Simulation summary

We ran RPBE on substitutional Cl on the Ni site at the Σ5(210)[001] symmetric tilt grain boundary of CsCl-type NiAl (GB solute coverage = 1.36 atoms nm⁻²) (remark: not checked against measurements) and found that its segregation energy from the same sort of site in bulk NiAl (negative if bound) (most stable site) is -1.19 eV.